First-principles data

crystal & symmetry & system & theory & remark & result \\
\hline
clean Ge(100)-p(2×2) with buckled dimers & - & C atom (bonded to N and 2 C; one of 2 alike) of intact adsorbed benzotriazole, areal coverage of 0.78 per square nanometer & r2SCAN ΔSCF on r2SCAN+rVV10 geometries & not checked against measurements & initial-state part of the C 1s shift (relative to C bonded to N and 2 C in gaseous benzotriazole, a mean over 2 such atoms) 1.61 eV \\
α-CaF2 & - & K interstitial, at the chemical-potential limit giving the lowest formation energy, Δμ(K) = 0 eV (elemental reference) & r2SCAN with HSE06 band edges & a lower state may be missing; not checked against measurements & formation energy with Fermi level at valence band top (charge +1) -4.34 eV; formation energy with Fermi level at valence band top (charge -1) 13.58 eV; formation energy with Fermi level in mid gap 0.38 eV \\
hydroxylated α-Al2O3(0001) (15.3 bridging OH/nm²) & - & band of the O-H stretch of hydrogen-bonded OH bonded to two Al (the lower in wavenumber of 2 such; one mode per cell) at the reacting site after the step O-H* + Si(nPr)Cl3 → O-Si(nPr)Cl2* + HCl, cell area 1.4 nm² & rev-vdW-DF2 & such values missed their lab check in r2SCAN+rVV10; the product may have lower forms & harmonic wavenumber 3529 cm-1 \\
bare GaN(10-10) & - & band of the rock of CH3 bonded to N (mixed with the antisymmetric deformation of CH3 bonded to N; the highest in wavenumber of 3 such; 4 modes per cell) at the reacting site after the step Hf(NMe2)4 → Hf(NMe2)3* + NMe2*, 1.0 nm² cell & rev-vdW-DF2 & not checked against measurements; the product may have lower forms & infrared intensity (per cell, field normal to the surface) 24 km/mol \\
amorphous Ga-Zn-O with Ga:Zn = 2:1 & - & O atom (bonded to 2 Ga and 1 Zn; 2.99 Å from the defect) at an O vacancy (charge 0; the missing O was bonded to 2 Ga and 2 Zn; nearest metals Ga at 1.6 Å, Ga at 1.8 Å, Zn at 2.5 Å, Zn at 2.6 Å and Zn at 2.8 Å) & HSE06 on r2SCAN geometries & such values missed their lab check; a learned potential made the glass & quadrupole coupling C_Q of ¹⁷O 5.95 MHz \\
amorphous Ga-Zn oxide (Ga:Zn = 1:1) & - & Zn atom (bonded to 4 O; 2.45 Å from the defect) at interstitial H (charge -1; as a hydroxyl; nearest metals Zn at 2.5 Å, Zn at 2.6 Å, Zn at 3.0 Å, Ga at 3.0 Å and Zn at 3.2 Å) & r²SCAN & such values missed their lab check; a learned potential made the glass; metals trap two of the electrons & quadrupole coupling C_Q of ⁶⁷Zn -23.6 MHz; field-gradient asymmetry η 0.70 \\
Ir adatom on Si-terminated IrSi(011) (axes b < a < c) at an F precoverage of 5.1 nm⁻² & - & surface cell area 1.57 nm² & optB88-vdW//rev-vdW-DF2 & the same calculation in rev-vdW-DF2 missed its lab check on clean surfaces; the surface itself rearranges & formation energy (against Ir(s)) 1.13 eV; change in adsorption energy from the clean surface (positive if weaker) 0.03 eV \\
tetragonal SiO2 & No. 136 & rutile-type, [110] uniaxial tension, all other stress components relaxed & r²SCAN & this method missed its lab check; in r2SCAN an instability sets in before the peak & ideal tensile strength (first peak of the true stress) 35.8 GPa; ratio of the ideal strength to the Young's modulus 0.061 \\
NH3 adsorbed on the Rh(111) surface precovered with 11.9 × 10^14 F atoms/cm² & - & surface cell area 1.01 nm² & RPBE//rev-vdW-DF2 & the same calculation in rev-vdW-DF2 missed its lab check on clean surfaces & adsorption energy (negative if bound) -1.57 eV; change in adsorption energy from the clean surface (positive if weaker) -0.98 eV \\
a-SnO2 & - & one Kr atom, at one cell's bottleneck, in a ring of 5 Sn and 5 O atoms, centred 1.62 Å from the nearest atom of the undisturbed glass, closest contact Kr to O 2.47 Å, at the transition state & r2SCAN+rVV10 & a learned potential made the glass; bonds of the glass change & harmonic wavenumber of the guest with the glass held still (highest mode) 230 cm-1; harmonic wavenumber of the guest with the glass held still (2nd highest mode) 120 cm-1 \\
NaCl-type AlN with 8.33% Mg and 8.33% Ge substitution on the cation sublattice & - & unstressed, disorder represented by a single Al40Mg4Ge4N48 quasirandom cell & LDA & the same calculation in r2SCAN+rVV10 missed its lab check & energy relative to the wurtzite phase 208.7 meV per formula unit \\
HfZrO4 & No. 7 & O vacancy defect next to a Ga substitutional on Hf, polar orthorhombic phase, Hf and Zr in alternate (001) planes, charge +2, spin 1/2, on the O site with 2 Hf and 1 Zr at a mean 2.11 Å, about C1 symmetry, nucleus: Zr with 7 O at 2.02 to 2.32 Å, 2.32 Å from the atom with the most spin & PBEsol on HSE06 geometries & the isotropic part is numerically unsure by about 3 MHz; the isotropic part lacks core polarization & isotropic ⁹¹Zr hyperfine coupling a 8.17 MHz \\
HfSiO4 & I41/amd & B on Si's site next to Ti on Hf's site, charge 0, spin 1/2, about Cs symmetry, nucleus: B with 3 O at 1.40 Å, part of the defect, 2.27 Å from the atom with the most spin & r2SCAN on HSE06 geometries & a lower, rearranged state exists; in a test radical the isotropic part was over 25% off the all-electron value & isotropic ¹¹B hyperfine coupling a -0.34 MHz; axial ¹¹B hyperfine coupling b (A∥ = a + 2b) 1.51 MHz \\
the reaction Ru(CH2CHCHCH2)(PhEt)* → Ru(CH2CHCHCH2)* + PhEt* on Ru(0001) precovered with 0.6 PhEt per nm² & - & 1.59 nm² cell, PhEt: ethylbenzene & rev-vdW-DF2 & this method missed its lab check on clean surfaces' barriers; the top lies below the separated reactants or products & energy of the transition state relative to the gas-phase reactant -3.18 eV \\
reactant complex of the gas-phase ligand exchange Ru(Me-amd)2(CO)2 + BCl3 → Ru(Me-amd)Cl(CO)2 + BCl2N(C(CH3)(NCH3))(CH3) & - & singlet; Me-amd: N,N'-dimethylacetamidinate & ωB97M-V//ωB97X-D3(BJ) & not checked against measurements & enthalpy at 298 K relative to the separated reactants -129.7 kJ/mol \\
subsurface interstitial H under the Co/Si-terminated CoSi2(110) surface & - & the most weakly bound atom of an adsorbed layer of 9.9 H atoms/nm² (8 per cell), with the others left on the surface, most stable site 2.15 to 4.3 Å deep & RPBE on rescaled rev-vdW-DF2 geometries & the same calculation in rev-vdW-DF2 missed its lab check on pure metals; reference state: metastable, as a structure with another adatom moved lies lower & energy relative to H on the surface 1.24 eV \\
amorphous In-Ga oxide (In:Ga = 1:1) & - & O atom (of those within 4 Å) whose 1s level changes most at an O vacancy (charge +2) & LAK with a full core hole on r2SCAN geometries & such values missed their lab check; a learned potential made the glass; some sites aren't minima in HSE06; some sites include a lasting rearrangement of the glass & centroid of the O K-edge absorption (over 528 to 548 eV, with 1 eV broadening, calibrated to ZnO's measured peak, mean over the 3 sites where it's bonded to 4 In) 538.19 eV; centroid of the O K-edge absorption (over 528 to 548 eV, with 1 eV broadening, calibrated to ZnO's measured peak, mean over the 9 sites where it's bonded to 1 In and 2 Ga) 538.77 eV; shift of the onset of the O K-edge absorption (relative to the same atom without the defect, mean over 38 sites) -0.05 eV; shift of the onset of the O K-edge absorption (relative to the same atom without the defect, lowest of 38 sites) -1.22 eV; shift of the onset of the O K-edge absorption (relative to the same atom without the defect, highest of 38 sites) 0.66 eV; scatter (1σ) of the shift of the onset of the O K-edge absorption (over 38 sites) 0.47 eV \\
cubic Y2O3 & No. 206 & Hf substitutional on Y next to a F substitutional on O, most favourable atomic arrangement for each defect charge & r²SCAN & the pair may not be bound; not checked against measurements & lowest principal value of the elastic dipole (positive if it expands the crystal) (charge +2, Fermi level at the valence band top) -5.6 eV; middle principal value of the elastic dipole (positive if it expands the crystal) (charge +2, Fermi level at the valence band top) -5.0 eV; highest principal value of the elastic dipole (positive if it expands the crystal) (charge +2, Fermi level at the valence band top) -4.0 eV \\
clean (010) surface of β-Ga2O3 & - & surface Ga atom (bonded to H and 3 O; 0.1 Å above the adsorbate-free surface's top heavy atom) beside reacted SiH4 (split into SiH3 (on O) and H (on Ga)), areal coverage of 0.73 per square nanometer & PBEsol ΔSCF on r2SCAN+rVV10 geometries & its lab check passed, but had no case like this; the surface is metastable, as it has a lower form; its calibration, in a metal, may not carry over; other products may be lower & core-level Ga 2p3/2 binding energy (from the vacuum level of the adsorbate-free surface, calibrated to one measured line) 1122.99 eV \\
InGaAs2 & - & indium recoil atom, CuAu-ordered zinc blende, PKA bonded to 4 As, 144-atom supercell, 0 K, recoil along [-0.52 -0.3 1], 24° from the nearest bond direction, impact parameter 1.1 Å to the As atom 2.4 Å ahead & r2SCAN molecular dynamics & - & farthest excursion of the struck atom (after a recoil of 6.91 eV) 1.91 Å; farthest excursion of the struck atom (after a recoil of 8.29 eV) 2.27 Å; farthest excursion of the struck atom (after a recoil of 9.95 eV) 2.57 Å; farthest excursion of the struck atom (after a recoil of 11.9 eV) 2.85 Å; farthest excursion of the struck atom (after a recoil of 14.3 eV) 3.14 Å; farthest excursion of the struck atom (after a recoil of 15.7 eV) 3.27 Å \\
ZrSSe (S-Zr-Se from the bottom) on ZrS2 bilayer in AbC CbA stacking & - & site letters run upward, cations lowercase and anions uppercase, layers constrained to equal in-plane lattice constants & optB86b-vdW & not checked against measurements & electrostatic potential step (vacuum above minus below) -16.0 mV \\
Fe_4 on 2D hexagonal BN (monolayer) & - & lowest-energy geometry found, no chemical reaction with the support & r2SCAN+rVV10 & this method missed its lab check & binding energy per atom against isolated adatoms (positive if bound) 1.73 eV; energy to detach one atom as an isolated adatom 2.85 eV; energy per atom relative to the bulk metal 2.77 eV; binding energy per atom against free atoms (positive if bound) 2.11 eV; energy to split into adsorbed clusters of 2 and 2 atoms 3.63 eV \\
amorphous In-Ga-O with In:Ga = 1:5 & - & O atom (bonded to 2 In and 1 Ga; 3.04 Å from the defect) at an O vacancy (charge 0; the missing O was bonded to 1 In and 2 Ga; nearest metals Ga at 1.5 Å, In at 1.8 Å, Ga at 2.3 Å, Ga at 3.2 Å and Ga at 3.4 Å) & r²SCAN & such values missed their lab check; a learned potential made the glass & quadrupole coupling C_Q of ¹⁷O 4.32 MHz; field-gradient asymmetry η 0.54 \\
cubic RuTi & No. 221 & N interstitial, P_NH3 = P_H2 = 1 bar, solid solution only, compounds not considered & r²SCAN & not checked against measurements & log10 of the solubility in N atoms per host atom (100 °C) -4.7; log10 of the solubility in N atoms per host atom (400 °C) -2.0 \\